{"compound": "amorphous In2O3", "system": "reaction In-O + CH3OH → In-OCH3 + H-O of one molecule with one In-O bond, at one 2.05 Å bond picked as typical, with the attacked In bonded to 6 O, and the leaving O to 3 In at angles of 102° and 130° to the bond", "method": "PBE0-D3(BJ) on r2SCAN+rVV10 geometries", "remark": "a learned potential made the glass", "calculated zone-center band gap of the bare supercell before adding the molecule [eV]": 2.84}
{"compound": "amorphous Ga-Zn-O with Ga:Zn = 5:1", "system": "Zn atom (bonded to 5 O; 3.53 Å from the defect) at an O vacancy (charge 0; the missing O was bonded to 3 Ga; nearest metals Ga at 1.5 Å, Ga at 1.6 Å, Ga at 2.3 Å, Ga at 3.4 Å and Ga at 3.4 Å)", "method": "r²SCAN", "remark": "such values missed their lab check; a learned potential made the glass; the sign means little, as η is near 1", "nuclear quadrupole coupling constant C_Q of ⁶⁷Zn [MHz]": 12.8, "EFG tensor asymmetry": 0.96}
{"compound": "normal spinel magnesium aluminum oxide", "system": "Rh on the Mg site (Rh_Mg)", "method": "r2SCAN with HSE06 band edges", "remark": "less sure for a partly filled d or f shell; an unsure finite-size correction; the host's gap may be too narrow", "(2+/3+) CTL above the VBM [eV]": 0.83, "(2+/3+) CTL below the CBM [eV]": 6.35, "(3-/1-) CTL above the VBM [eV]": 6.71, "(3-/1-) CTL below the CBM [eV]": 0.47}
{"compound": "HfO2", "space_group": "Pca21", "system": "F on O's site next to La on Hf's site, in its lowest form at each charge", "method": "HSE", "remark": "not checked against measurements", "hydrostatic strain-induced shift in formation energy for charge state q = 0 at ΔV/V = -1.5% [meV]": 288, "hydrostatic strain-induced shift in formation energy for charge state q = 0 at ΔV/V = +1.5% [meV]": -281, "formation energy at -2% (001) biaxial strain relative to the unstrained crystal, q = 0 [meV]": 516, "formation energy at +2% (001) biaxial strain relative to the unstrained crystal, q = 0 [meV]": -499, "strain-induced shift in formation energy for charge state q = 0, uniaxial stress along [100], ε = -1% [meV]": 82, "strain-induced shift in formation energy for charge state q = 0, uniaxial stress along [100], ε = +1% [meV]": -81}
{"compound": "InN(0001) with co-adsorbed H on surrounding sites", "system": "reaction C2H5* + H* → C2H6(g) (recombinative desorption) at two neighbouring top atoms (In-C2H5 and In-H), 0.75 ML H coverage, 1.30 nm² surface cell", "method": "r2SCAN+rVV10", "Bader charge of reacting H (TS) [e]": -0.05, "Bader charge of reacting C (TS) [e]": -0.32}
{"compound": "reaction CN* → C* + N* on Ru/Si-terminated CsCl-type RuSi(110) precovered with 14.4 Si per nm²", "system": "lateral cell area: 0.97 nm²", "method": "r2SCAN+rVV10//rev-vdW-DF2", "remark": "the same calculation in rev-vdW-DF2 missed its lab check on clean surfaces' barriers; the surface itself rearranges; only an estimate, as no saddle converged", "reverse reaction barrier with respect to separately adsorbed products [eV]": 2.55, "coverage-induced shift of the transition-state energy from its clean-surface value, both relative to the gas phase [eV]": -0.91}
{"compound": "gas-phase oxidative addition Ir(EtCp)(CO) + NH3 → IrH(EtCp)(NH2)(CO)", "method": "transition-state theory with Eckart tunneling on ωB97M-V//ωB97X-D3(BJ)", "remark": "this method missed its lab check on rates; needs a change of spin, so may be far slower; overstated, as the saddle lies below the reactants; may be far slower at low pressure; strong spin-orbit coupling is left out", "log10 P_rxn (per collision, singlet channel, T = 100 °C, high-pressure limit)": -0.3, "log10 P_rxn (per collision, singlet channel, T = 200 °C, high-pressure limit)": -1.1, "log10 P_rxn (per collision, singlet channel, T = 300 °C, high-pressure limit)": -1.7, "log10 P_rxn (per collision, singlet channel, T = 400 °C, high-pressure limit)": -2.2}
{"compound": "bare θ-TaN(0001), ending in Ta", "system": "Cl atom (bonded to 3 Ta of the surface) of reacted MoO2Cl2 (split into ClMo (on Ta), 2 × O (on Ta) and Cl (on Ta)), coverage 1.12 per nm²", "method": "r2SCAN ΔSCF on r2SCAN+rVV10 geometries", "remark": "its lab check passed, but had no case like this; the surface is metastable, as it has a lower form; other products may be lower", "binding energy of the Cl 2p3/2 photoemission line (zero at the Fermi level, calibrated using one measured line) [eV]": 200.07}